Formula & Symmetry & Case & Method & Computed minimum vertical band gap [eV] \\
\hline
RaCd$_{2}$P$_{2}$ & I4/mmm & (101) surface plane, 12.2 Å film & HSE06 hybrid DFT & 1.185 \\